r2SCAN+rVV10 run on a free-standing (001) film of 6 cation layers cut from polar orthorhombic (Pca21) Hf0.5Zr0.5O2, polar axis c, Hf and Zr in alternate planes, 1×2 cell, with 2 × (OH⁻ added on the positive face and H⁺ added on the negative face), doped with 1 Ca for Hf and 1 O vacancy per 53 Å² cell, dopants in the outermost cation layer at the polarization's positive face (remark: not checked against measurements; includes a lasting rearrangement of the host) finished: Ca solution energy with rock-salt CaO as the Ca source and monoclinic HfO2 as the sink = -0.536 eV per Ca